Calculated properties

| formula | space group | method | remark | energy of mixing from Ac and La in the Fm-3m structure [meV/atom] |
|---|---|---|---|---|
| tetragonal LaAc intermetallic | P4/mmm, tetragonal | rev-vdW-DF2 | doubtful: it includes the strain energy of another functional's geometry | 9.273 |